DFT results

[DFT (PBE)] SnSi2 in P3m1, neutral Si vacancy (next to 1 Si and 3 Sn), 24-atom cell: mean radial displacement of the defect's first coordination shell (positive outward) = -0.215 Å, displacement d_max of the most displaced host atom = 0.240 Å
[DFT (PBE)] AlN in F-43m, neutral N vacancy, 32-atom cell: mean radial displacement of the defect's first coordination shell (positive outward) = 0.013 Å, displacement d_max of the most displaced host atom = 0.013 Å
[DFT (PBE)] ordered Ge1.5Si1.5N4 in No. 146, neutral missing Si atom, supercell of 28 atoms: mean radial displacement of the defect's first coordination shell (positive outward) = 0.171 Å, displacement d_max of the most displaced host atom = 0.303 Å
[r2SCAN+D3(BJ)] SnPtSe4 in No. 164, neutral Sn antisite on the Se site (next to 3 Sn), supercell of 24 atoms: mean radial displacement of the defect's first coordination shell (positive outward) = 0.003 Å, displacement d_max of the most displaced host atom = 0.067 Å
[DFT (PBE)] ordered Mg0.875Zn0.125O in No. 10, neutral missing O atom (site 1 of 4), supercell of 32 atoms: mean radial displacement of the defect's first coordination shell (positive outward) = 0.013 Å, displacement d_max of the most displaced host atom = 0.016 Å
[DFT (PBEsol)] Cu2ZnSnS4 in I-4, neutral Zn-on-Sn antisite, 32-atom cell: mean radial displacement of the defect's first coordination shell (positive outward) = -0.109 Å, displacement d_max of the most displaced host atom = 0.112 Å
[DFT (PBEsol)] CoNi2Si6 in P-3m1, neutral Co-on-Si antisite (next to 3 Co, 1 Ni and 6 Si), 36-atom cell: mean radial displacement of the defect's first coordination shell (positive outward) = -0.013 Å, displacement d_max of the most displaced host atom = 0.102 Å
[DFT (PBEsol)] WIrO4 in Cmmm, neutral O vacancy (next to 2 Ir and 1 W), 24-atom cell: mean radial displacement of the defect's first coordination shell (positive outward) = -0.374 Å, displacement d_max of the most displaced host atom = 0.588 Å
[r2SCAN+D3(BJ)] NbMoS2Se2 in No. 156, neutral missing Se atom (next to 3 Nb), supercell of 24 atoms: mean radial displacement of the defect's first coordination shell (positive outward) = 0.146 Å, displacement d_max of the most displaced host atom = 0.375 Å
[DFT-LDA] zinc-blende Si0.5Ge0.5, neutral Ge antisite on the Si site, supercell of 32 atoms: mean radial displacement of the defect's first coordination shell (positive outward) = 0.037 Å, displacement d_max of the most displaced host atom = 0.037 Å
[DFT (PBEsol)] ordered HgS0.5Se0.5 in No. 115, neutral missing Hg atom, supercell of 32 atoms: mean radial displacement of the defect's first coordination shell (positive outward) = -0.220 Å, displacement d_max of the most displaced host atom = 0.320 Å
[DFT (PBEsol)] A-lanthanum sesquioxide, neutral missing La atom, supercell of 30 atoms: mean radial displacement of the defect's first coordination shell (positive outward) = 0.333 Å, displacement d_max of the most displaced host atom = 0.903 Å
[DFT (PBE)] Sc4InAl3N8 in No. 12, neutral missing N atom (next to 4 Al and 2 Sc), supercell of 48 atoms: mean radial displacement of the defect's first coordination shell (positive outward) = 0.079 Å, displacement d_max of the most displaced host atom = 0.102 Å
[DFT (PBEsol)] LaYPt4Si4 in No. 65, neutral Si antisite on the Pt site (site 1 of 2), supercell of 30 atoms: mean radial displacement of the defect's first coordination shell (positive outward) = -0.044 Å, displacement d_max of the most displaced host atom = 0.062 Å
[r2SCAN meta-GGA] MgZnSiO4 in No. 74, neutral missing Zn atom, supercell of 28 atoms: mean radial displacement of the defect's first coordination shell (positive outward) = 0.089 Å, displacement d_max of the most displaced host atom = 0.137 Å
[DFT (PBEsol)] WPtPd in No. 44, neutral missing Pd atom, biaxially strained by -1.2% in the (001) plane (ordered-cell indices), supercell of 27 atoms: mean radial displacement of the defect's first coordination shell (positive outward) = -0.035 Å, displacement d_max of the most displaced host atom = 0.086 Å
[DFT (PBEsol)] Fe3Sn in No. 225, neutral missing Sn atom, supercell of 32 atoms: mean radial displacement of the defect's first coordination shell (positive outward) = -0.493 Å, displacement d_max of the most displaced host atom = 0.882 Å
[DFT (PBE)] indium gallium zinc oxide (InGaZnO4) in No. 160, neutral In antisite on the Ga site, supercell of 28 atoms: mean radial displacement of the defect's first coordination shell (positive outward) = 0.126 Å, displacement d_max of the most displaced host atom = 0.154 Å
[DFT (PBE)] Sn2Si3Ge5 in Cm, neutral Ge vacancy (site 4 of 5), 30-atom cell: mean radial displacement of the defect's first coordination shell (positive outward) = -0.657 Å, displacement d_max of the most displaced host atom = 2.300 Å
[DFT-LDA] Cu2GaAlSe4 in No. 82, neutral missing Al atom, supercell of 40 atoms: mean radial displacement of the defect's first coordination shell (positive outward) = -0.193 Å, displacement d_max of the most displaced host atom = 0.193 Å
[DFT (PBEsol)] ordered GaP0.2As0.8 in No. 8, neutral missing Ga atom (site 2 of 5), supercell of 30 atoms: mean radial displacement of the defect's first coordination shell (positive outward) = -0.266 Å, displacement d_max of the most displaced host atom = 0.291 Å
[DFT-LDA] yttrium oxide chloride (YOCl) in No. 129, neutral missing Y atom, supercell of 24 atoms: mean radial displacement of the defect's first coordination shell (positive outward) = 0.153 Å, displacement d_max of the most displaced host atom = 0.156 Å
[DFT (PBEsol)] Co2Al5 in P63/mmc, neutral Co vacancy (12-fold site), 28-atom cell: mean radial displacement of the defect's first coordination shell (positive outward) = 0.011 Å, displacement d_max of the most displaced host atom = 0.089 Å
[DFT (PBE)] TaW3N4 in No. 5, neutral missing N atom (next to 1 Ta and 5 W), supercell of 24 atoms: mean radial displacement of the defect's first coordination shell (positive outward) = -0.015 Å, displacement d_max of the most displaced host atom = 0.086 Å